Calculated properties

[RPBE//rev-vdW-DF2] reaction TaH3Cp2(g) + 2 SiH3N(CH3)2(g) → TaSi2(s) + 2 CpH(g) + 2 CH3NCH2(g) + 9/2 H2(g) (remark: this method missed its lab check, putting depositions too far uphill): ZPE-uncorrected reaction energy (electronic energies only) = 1.71 eV, thermodynamic driving force as ΔG of reaction at 200 °C, each gas at 1 bar = -2.13 eV, thermodynamic driving force as ΔG of reaction at 300 °C, each gas at 1 bar = -2.84 eV, thermodynamic driving force as ΔG of reaction at 400 °C, each gas at 1 bar = -3.55 eV
[RPBE//rev-vdW-DF2] reaction 3 Mo(N(CH3)2)4(g) + SiHCl3(g) → Mo3Si(s) + 12 CH3NCH2(g) + 5 H2(g) + 3 HCl(g) (remark: this method missed its lab check, putting depositions too far uphill): ZPE-uncorrected reaction energy (electronic energies only) = 7.92 eV, thermodynamic driving force as ΔG of reaction at 200 °C, each gas at 1 bar = -5.27 eV, thermodynamic driving force as ΔG of reaction at 300 °C, each gas at 1 bar = -7.60 eV, thermodynamic driving force as ΔG of reaction at 400 °C, each gas at 1 bar = -9.93 eV
[r²SCAN+rVV10//rev-vdW-DF2] reaction Mo2N(s) + MoBr4(g) → 2 MoBr2(s) + MoN(s) (remark: this method missed its lab check, putting depositions too far uphill): ZPE-uncorrected reaction energy (electronic energies only) = -2.67 eV, thermodynamic driving force as ΔG of reaction at 200 °C, each gas at 1 bar = -1.39 eV, thermodynamic driving force as ΔG of reaction at 300 °C, each gas at 1 bar = -1.14 eV, thermodynamic driving force as ΔG of reaction at 400 °C, each gas at 1 bar = -0.89 eV
[optB88-vdW//rev-vdW-DF2] the reaction Cu(hfac)(vtms)(g) + 2 Al(C2H5)3(g) → CuAl(s) + Al(C2H5)2(hfac)(g) + vtms(g) + 2 C2H4(g) + 2 C2H6(g), hfac: hexafluoroacetylacetonate, vtms: vinyltrimethylsilane, SiC5H12 (remark: this method missed its lab check, putting depositions too far uphill): ZPE-uncorrected reaction energy (electronic energies only) = -2.07 eV, thermodynamic driving force as ΔG of reaction at 200 °C, each gas at 1 bar = -3.93 eV, thermodynamic driving force as ΔG of reaction at 300 °C, each gas at 1 bar = -4.30 eV, thermodynamic driving force as ΔG of reaction at 400 °C, each gas at 1 bar = -4.65 eV
[RPBE//rev-vdW-DF2] reaction Ni(Me-amd)2(g) + 8 O3(g) → Ni(s) + 4 CO2(g) + 4 HCN(g) + 7 H2(g) + 8 O2(g), Me-amd: N,N'-dimethylacetamidinate (remark: this method missed its lab check, putting depositions too far uphill): ZPE-uncorrected reaction energy (electronic energies only) = -21.94 eV, thermodynamic driving force as ΔG of reaction at 200 °C, each gas at 1 bar = -32.55 eV, thermodynamic driving force as ΔG of reaction at 300 °C, each gas at 1 bar = -34.44 eV, thermodynamic driving force as ΔG of reaction at 400 °C, each gas at 1 bar = -36.33 eV
[optB88-vdW//rev-vdW-DF2] MoOCl4/SiH4 process 5 MoOCl4 (gas) + 8 SiH4 (gas) -> Mo5Si3 (solid) + 5 SiCl4 (gas) + 11 H2 (gas) + 5 H2O (gas) (remark: this method missed its lab check, putting depositions too far uphill): ZPE-uncorrected reaction energy (electronic energies only) = -13.51 eV, thermodynamic driving force as ΔG of reaction at 200 °C, each gas at 1 bar = -16.91 eV, thermodynamic driving force as ΔG of reaction at 300 °C, each gas at 1 bar = -17.70 eV, thermodynamic driving force as ΔG of reaction at 400 °C, each gas at 1 bar = -18.51 eV
[optB88-vdW//rev-vdW-DF2] reaction WH2Cp2(g) + 5 HCHO(g) → W(s) + 5 C2H2(g) + 5 CO(g) + 6 H2(g) (remark: this method missed its lab check, putting depositions too far uphill): ZPE-uncorrected reaction energy (electronic energies only) = 11.84 eV, thermodynamic driving force as ΔG of reaction at 200 °C, each gas at 1 bar = 3.56 eV, thermodynamic driving force as ΔG of reaction at 300 °C, each gas at 1 bar = 2.12 eV, thermodynamic driving force as ΔG of reaction at 400 °C, each gas at 1 bar = 0.65 eV
[rev-vdW-DF2] the reaction Ti(CH3)Cl3(g) + 4 SiH2Cl2(g) → TiSi2(s) + 2 SiCl2(g) + CH4(g) + 7 HCl(g) (remark: this method missed its lab check, putting depositions too far uphill): ZPE-uncorrected reaction energy (electronic energies only) = 6.81 eV, thermodynamic driving force as ΔG of reaction at 200 °C, each gas at 1 bar = 3.73 eV, thermodynamic driving force as ΔG of reaction at 300 °C, each gas at 1 bar = 3.12 eV, thermodynamic driving force as ΔG of reaction at 400 °C, each gas at 1 bar = 2.50 eV